First-principles data

1. H-terminated Si(110) (one H per surface Si atom), etch step (*Si)(*SiH)SiF2 + HF(g) + NH3(g) → (*Si)SiF3 + *SiH2 + NH3(g) (HF breaking the Si-Si chain bond, with NH3 as the proton's relay; once the site has reacted with 1 HF), periodic slab with a lateral area of 1.25 nm²: rev-vdW-DF2//r2SCAN+rVV10 (remark: not checked against measurements) co-adsorption energy of the two reactant molecules (negative if bound) -0.96 eV, E_rxn (non-interacting products minus non-interacting reactants) -0.72 eV, energy of the adsorbed products relative to the separated reactants -0.92 eV, energy required to desorb the volatile reaction product 0.20 eV
2. amorphous SiO2 with 4.1 Si-CH3 per nm², etch step (*O)3Si(CH3) + HF(g) + HF(g) → (*O)2SiF(CH3) + *OH + HF(g) (HF breaking the Si-O back bond, with a second HF as the proton's relay), at the Si that starts bonded to O at 1.61, O at 1.64, O at 1.66 and C at 1.84 Å, whose 1.66 Å bond breaks, 1.45 nm² cell: HSE06-D3(BJ)//r2SCAN+rVV10 with a ωB97M-V cluster correction (remark: not checked against measurements; one patch of a glass that a learned potential made; one site of one small amorphous model) co-adsorption energy of the two reactant molecules (negative if bound) -0.84 eV